Computed values

Compound; Symmetry; Case; Functional; Remark; Formation enthalpy [eV]
SnGaZr₄C₂; P-6m2, no. 187; neutral Sn-on-Ga antisite, relative to the pure elements, supercell of 32 atoms; MACE-MPA-0 (machine-learned potential); -; -0.2
Ni₆PtCo₂Fe₃; Pmm2, no. 25; neutral Ni-on-Fe antisite (next to 2 Co and 10 Ni), relative to the pure elements, supercell of 48 atoms; r2SCAN+rVV10; doubtful: it includes the strain energy of another functional's geometry; 0.8
TlGeVCl₆; P312, no. 149; neutral vanadium self-interstitial, relative to the pure elements, supercell of 27 atoms; r2SCAN+rVV10; doubtful: it includes the strain energy of another functional's geometry; -1.7
NbTiZrN₃; I4mm, no. 107; neutral Nb-on-Zr antisite, relative to the pure elements, supercell of 30 atoms; DFT-PBEsol; -; 1.3
Mg2Pt3Pd8; P-1; neutral Pt-on-Pd antisite (next to 2 Mg, 8 Pd and 2 Pt), 26-atom cell, from the pure elements; DFT-PBEsol; -; 0.0
TiAl3; P63/mmc; neutral Ti vacancy, 48-atom cell, Al-rich; DFT-PBEsol; -; -0.1
Ni₅AgTe₈; I-4m2, no. 119; neutral Ni monovacancy (4-fold site), relative to the pure elements, supercell of 28 atoms; DFT (LDA); -; 0.1
Mg4STe3; Pmm2; neutral Mg vacancy (next to 4 Te), 32-atom cell, from the pure elements; DFT-PBEsol; -; 3.9
HfZrS4; C2/c; neutral S interstitial, 36-atom cell, from the pure elements; HSE06+D3(BJ); doubtful: it includes the strain energy of another functional's geometry; 0.8
ZnPdMgSr; R3m, no. 160; neutral Pd-on-Mg antisite, relative to the pure elements, supercell of 32 atoms; r2SCAN+SOC; doubtful: it includes the strain energy of another functional's geometry; -0.5
CaAl2S2Se2; Cccm; neutral S-on-Se antisite, 56-atom cell, from the pure elements; rev-vdW-DF2; doubtful: it includes the strain energy of another functional's geometry; -0.6
NbMoSe4; R3m; neutral Nb-on-Mo antisite, 24-atom cell, from the pure elements; r2SCAN+D3(BJ); -; -0.7
Ga₇InTeSe₇; P1, no. 1; neutral Ga monovacancy (site 3 of 7), relative to the pure elements, supercell of 32 atoms; GAM; doubtful: it includes the strain energy of another functional's geometry; 1.9
Ca2AgIn; Fm-3m; neutral In-on-Ag antisite, 32-atom cell, from the pure elements; DFT-r2SCAN; -; -0.7
Al₃Ca₄Si; Pmm2, no. 25; neutral Ca monovacancy (next to 3 Al and 4 Si), relative to the pure elements, supercell of 32 atoms; DFT (LDA); doubtful: it includes the strain energy of another functional's geometry; 2.9
SnGe5Si8; R3m; neutral Ge interstitial, 42-atom cell, from the pure elements; vdW-DF2; doubtful: it includes the strain energy of another functional's geometry; 3.4
Sn3Ge5Si4; Cm; neutral Si vacancy (next to 3 Ge and 1 Si), 36-atom cell, from the pure elements; DFT-r2SCAN; doubtful; 1.3
In₄CdMgO₈; R3m, no. 160; neutral In monovacancy (4-fold site), relative to the pure elements, supercell of 28 atoms; r2SCAN+D4; -; 8.7
Fe3CoP4; Pm; neutral P vacancy (site 4 of 4), 32-atom cell, from the pure elements; DFT-r2SCAN; doubtful: it includes the strain energy of another functional's geometry; 2.7
K2NaGaI4; P2/m; neutral I vacancy (next to 2 Ga, 3 K and 1 Na), 32-atom cell, from the pure elements; DFT-HSE06; -; 3.2
Ga₂AuPdSr; Cmme, no. 67; neutral Pd-on-Ga antisite (4-fold site), relative to the pure elements, supercell of 30 atoms; DFT-PBEsol; doubtful; 0.2
Ti₃Se₅; P-1, no. 2; neutral Se monovacancy (site 4 of 5), 32-atom host supercell, Ti-rich regime; DFT-HSE06; doubtful: it includes the strain energy of another functional's geometry; 1.5
Hg2Zn2SeTe3; Pm; neutral Zn vacancy (site 2 of 4), 32-atom cell, from the pure elements; DFT-PBEsol; -; 1.8
PdNi5Se8; I-4m2; neutral Ni vacancy (6-fold site), 28-atom cell, from the pure elements; DFT-r2SCAN; -; 2.0